First-principles data

Ti₃TaSi₃Ge [Pmm2], -1.2% biaxial strain in the (001) plane, indexed on the ordered cell | PBEsol | density of states N(E) averaged over approximately E_F ± 0.4 eV 0.580 states/eV per atom
rocksalt LaSb [Fm3̄m], neutral point defect Hᵢ, 32-atom host supercell | PBEsol | density of states N(E) averaged over approximately E_F ± 0.4 eV 0.226 states/eV per atom
WTi [Pm3̄m], neutral point defect V(W), 32-atom host supercell | PBE | density of states N(E) averaged over approximately E_F ± 0.4 eV 1.466 states/eV per atom
AlB2-type ZrB₂ | r2SCAN | density of states N(E) averaged over approximately E_F ± 0.4 eV 0.091 states/eV per atom